First-principles data

When an YTh₅(131) slab (Cmmm) is calculated with RPBE (remark: on (131), next to Th and Y, at a higher saddle than the lowest, with the bond at 1.31 Å), the transition-state energy for splitting CO2 in RPBE is -1.49 eV.
We ran RPBE on the (110) surface of In2SbP (I-42d) (remark: on (110), C nearest to In, O to P, at a higher saddle than the lowest, with the bond at 1.76 Å) and found that its transition-state energy for splitting CO2 in RPBE is 1.88 eV.
We ran RPBE on a luzonite-type In₀.₇₅Ga₀.₂₅As(100) slab (P-43m) (remark: on (100), C next to In, O to As and In, at a higher saddle than the lowest, with the bond at 1.63 Å) and found that its transition-state energy for splitting CO2 in RPBE is 2.33 eV.